{"compound": "diamond cubic Si", "system": "Mo interstitial, charge state +1, total spin 1/2, approximate point group C3v", "method": "HSE06", "remark": "sensitive to the k-mesh", "net spin on all the Mo atoms [electrons]": 0.47, "net spin on all the Si atoms [electrons]": 0.53}